DFT results

Task: estimate the RPBE result for a single Ru adatom on the Cu(111) surface whose outermost layer is one-quarter Bi (remark: not checked against measurements; the adatom is metastable, as it's lower once it enters or rearranges the surface; functionals disagree on its spin; the added element's arrangement is assumed).
Answer: E$_a$ for exchange with a surface atom 0.795 eV

Task: estimate the HSE06-D3(BJ)//r2SCAN+rVV10 with a CCSD(T) cluster correction result for the etch step (*N)2SiF2 + HF(g) → (*N)SiF3 + *NH (HF breaking the Si-N back bond; once the site has reacted with 1 HF; the site also has a dative bond to *NH2) on β-Si$_3$N$_4$(0001) (F: 6.0 nm⁻², NH: 6.0 nm⁻²) (supercell cross-section 1.50 nm²) (remark: r2SCAN+rVV10 missed its lab check on barriers; a lower adsorbed state, with the proton already passed, may exist).
Answer: activation energy from the adsorbed state 1.13 eV

Task: estimate the r2SCAN result for brittle cleavage on a (01$\bar{1}$2) plane containing an interstitial hydrogen layer in Al$_2$O$_3$ in No. 167 (corundum-type structure, 8.2 H per nm² or 2 per primitive cell of the plane, neutral cell, cut between atomic planes 1.35 Å apart, with O outermost on both sides, with H on the relaxed surface after cleaving).
Answer: H QTAIM charge (lower of 2 unique values) -0.03 e, H QTAIM charge (higher of 2 unique values) 0.03 e, d$_{min}$(H-H) 0.756 Å, z(H) − z(topmost host atom), lower of 2 distinct values 1.38 Å and greater of the 2 distinct heights of hydrogen above the outermost atom of the host 1.69 Å

Q: What does RPBE//r2SCAN+rVV10 give for the reaction O-Si(OEt)3* + H2O → O-Si(OH)(OEt)2* + EtOH (co-reactant's ligand exchange; following O-H* + Si(OEt)4 → O-Si(OEt)3* + EtOH; the grafted Si is bonded to one O of the surface) on SiO$_2$(101) surface (α-cristobalite) bearing 4.9 OH/nm² as single silanols (periodic surface cell, 1.63 nm²) (remark: not checked against measurements)?
A: The E$_{ads}$ before reaction (negative = bound) is -0.38 eV, the energy change on going from the separated reactants to the separated products is -0.13 eV, the E(separated products, best site found) − E(separated reactants) is -0.16 eV, the reaction energy ΔE, separated reactants → adsorbed products (before desorption) is 0.35 eV and the E$_{des}$ of the gaseous product is -0.48 eV.

Task: estimate the r2SCAN+rVV10 result for an epitaxial Ru film lattice-matched in plane to the bare TiC(100) substrate.
Answer: coherency strain relative to bcc (100) with the same volume per atom (tensile positive) 2.1 %

Q: What does HSE06 on r2SCAN geometries give for Ge on Ga's site at the threading mixed (a+c) dislocation in GaN in P63mc (Burgers vector 1/3⟨11-23⟩, line along [0001], glide plane (1-100), lowest core structure found, one defect per 10.4 Å of line) (remark: the same calculation in r2SCAN missed its lab check in Si; may not be converged with the cell's size; the clean core glided as it trapped holes)?
A: The E$_b$ to the dislocation (E$_b$ > 0 attractive), E$_F$ − E$_{VBM}$ = 1 eV is 0.72 eV and the E$_b$ to the dislocation (E$_b$ > 0 attractive), E$_F$ − E$_{VBM}$ = 2.79 eV is 1.40 eV.

Task: estimate the LAK on r2SCAN geometries result for an O atom (bonded to 2 In and 2 Zn at 1.90 to 2.29 Å) in amorphous oxide with a metal composition of In:Ga:Zn = 3:1:2 (non-defective cell, melt-quench realization 1) (remark: such values missed their lab check; a learned potential made the glass).
Answer: ¹⁷O C_Q -2.49 MHz

Q: What does LAK on r2SCAN geometries give for a Zn atom (neighbours O at 1.93, 1.94, 1.97 and 2.11 Å; nearest metal Ga at 3.08 Å; 2.49 Å from the defect) at interstitial H (charge +1; as a hydroxyl; nearest metals Zn at 2.5 Å, Zn at 2.5 Å, In at 2.7 Å, Ga at 3.0 Å and Ga at 3.0 Å) in a-InGaZnO$_4$ obtained at a quenching rate of 270 K ps⁻¹ (remark: such values missed their lab check; a learned potential made the glass)?
A: The ⁶⁷Zn quadrupolar coupling constant C_Q is 20.0 MHz and the EFG asymmetry parameter η is 0.45.

Task: estimate the r2SCAN molecular dynamics result for the recoil ejection of Si from the surface of adsorbate-free Si$_{0.5}$Ge$_{0.5}$(100) with p(2×2) dimer buckling (kick 50° from the outward normal at a random open azimuth to the Si atom, which has 3 Si-Ge bonds to the surface and lies 0.88 Å below the highest atom, 1.22 nm² cell at 0 K) (remark: not checked against measurements).
Answer: residual outward E$_k$ of escaped Si (est., E$_{recoil}$ = 7.029 eV) 0.09 eV, residual outward E$_k$ of escaped Si (est., E$_{recoil}$ = 7.416 eV) 0.35 eV, residual outward E$_k$ of escaped Si (est., E$_{recoil}$ = 8.046 eV) 0.74 eV and residual outward E$_k$ of escaped Si (est., E$_{recoil}$ = 13.41 eV) 3.60 eV

Task: estimate the r2SCAN+rVV10 result for one CO molecule in porous carbon-doped oxide (SiCOH) with a methyl-to-silicon ratio of 2:3 (Si$_{27}$C$_{18}$O$_{45}$H$_{54}$ supercell) (single-cell bottleneck, center-to-nearest-atom distance 3.02 Å in the pristine glass, closest approach 2.97 Å between O and H) (remark: not checked against measurements; the glass is a bond-switching model; a lower path may be missing; the top is approximate, as no saddle converged).
Answer: permeation barrier (highest point on the lowest-barrier path through the glass, relative to the free gas) -0.11 eV, E$_a$ for diffusion (highest transition state on the easiest route through the glass vs. the most stable site) 0.12 eV and ZPVE contribution to the permeation energy barrier 0.01 eV

Task: estimate the LAK result for YAuAl in Pnma (r2SCAN structure, axes b < a < c).
Answer: specific Sharvin conductance, (111) plane 0.476 ×10¹⁵ S/m²

Q: What does r2SCAN+rVV10 give for a free-standing (01-11) film of 6 cation layers cut from hexagonal (P-3m1) La2O3 (indexed on a 3.9 × 3.9 × 6.1 Å cell, 2×1 cell, with 3 HCl taken up on each face per 55 Å² cell) (remark: the same calculation in HSE06 missed its lab check; sensitive to the arrangement of H; the k-mesh can miss a band edge)?
A: The IP (bulk VBM, higher-vacuum-level side) is 7.51 eV and the ionisation energy from the bulk band edge (face with the lower vacuum level) is 7.47 eV.

Q: What does RPBE//r2SCAN+rVV10 give for the reaction Al (adatom) + As (top layer) → Al (top layer) + As (adatom) (an adatom's exchange into the top layer) on clean Si(001)-2×1, with its top layer of As (2.36 nm² cell) (remark: not checked against measurements)?
A: The reaction energy ΔE is 0.33 eV.

Q: What does r2SCAN give for an ordered alloy with Sn on 1 of 2 Ge sites in Ge in Fd-3m (neutral GeSn cell of symmetry F-43m, in shear on (111) along [11-2], other stresses relaxed)?
A: The Cauchy shear stress at 21% shear strain is 3.91 GPa, the Cauchy shear stress at 24.5% shear strain is 3.98 GPa, the Cauchy shear stress at 28% shear strain is 3.92 GPa and the Cauchy shear stress at 31.5% shear strain is 3.81 GPa.

Task: estimate the transition-state theory on r2SCAN-D4//PBE0-D3(BJ) result for the gas-phase reaction Hf(NMe2)3(NEt2) → HfH(NMe2)3 + EtN=CHMe (remark: not checked against measurements; the saddle lies below the separated products).
Answer: base-10 logarithm of the high-pressure limiting rate constant (in s⁻¹) at 200 °C -4.6, base-10 logarithm of the high-pressure limiting rate constant (in s⁻¹) at 300 °C -1.6 and base-10 logarithm of the high-pressure limiting rate constant (in s⁻¹) at 400 °C 0.6

Q: What does PBE0-D3(BJ) give for gaseous CH2CHNCH2?
A: The minimum C-H distance is 1.080 Å, the longest bonded C-H distance is 1.10 Å, the C-C distance is 1.33 Å, the minimum C-N distance is 1.270 Å and the longest bonded C-N distance is 1.39 Å.